formula  symmetry  system  functional  remark  result
Zr2SnPtS8  C2/m  biaxial ε_∥ = +2.4%, (100) plane  DFT (PBE)  doubtful  electron effective mass 0.47 m_e
Ti2Mo2SeTe7  P3m1  -  DFT (PBE)  doubtful: it includes the strain energy of another functional's geometry  formation energy -0.5 eV/atom
LiReSbBi  I4/mmm  -  MACE-MPA-0 (machine-learned potential)  -  lowest optical phonon at the zone centre (negative if imaginary) -101.3 cm⁻¹
Ti2CN  Cm  -  GFN1-xTB (tight binding)  -  volume 10 Å³/atom
Th2Sb2TeSe  P21/m  at 3 GPa  DFT (PBEsol)  -  volume 26 Å³/atom
SnWO5  I4mm  under 3 GPa  HSE06@PBE  -  calculated band gap 4.0 eV
MgSnN2  P3m1  -  PET-MAD-S 1.6 (machine-learned potential)  without LO-TO splitting  highest zone-center phonon 685 cm-1
In3Sr  P63/mmc  -  PBE+D3  -  formation energy -0.4 eV/atom
AuCuSnBi  P3m1  +2% (11-20) biaxial strain, out-of-plane dimension fixed  DFT (r2SCAN)  -  density of states within about 0.2 eV of the Fermi level 0.431 states/eV per atom; mean Fermi velocity 8.297 10⁵ m/s; energy relative to the unstrained cell 9.603 meV/atom; mean in-plane stress, positive in tension 3.274 GPa
HfZr2TiO8  Pm  ε = +1% along [001], all other strain components zero  DFT (LDA)  -  hole mass (harmonic mean over directions) 2.442 m_e; energy relative to the unstrained cell 0.848 meV/atom; uniaxial stress, positive in tension 1.375 GPa
Pt2Pd2GeSi  Cm  -  DFT (LDA)  doubtful: it includes the strain energy of another functional's geometry  formation energy -0.6 eV/atom
Ti6InPb  P-6m2  -2% biaxial strain in the (11-20) plane  DFT (LDA)  -  calculated band gap 0.0 eV
Cu2InGaO4  Pmma  -  SevenNet-0+D3(BJ) (machine-learned potential)  -  bulk modulus 143 GPa
SbVTe4  Pmn21  -2% biaxial strain in the (001) plane  PBE+D3(BJ)  -  density of states within about 0.4 eV of the Fermi level 0.696 states/eV per atom
Sc2GeSiO7  Cm  +3% biaxial strain in the (001) plane, other dimensions held  DFT (PBEsol)  -  calculated smallest direct gap 4.279 eV
Li2Sb2O3Te3  R3  -3% uniaxial strain along [0001]  DFT (PBEsol)  -  mean transverse strain 0.767 %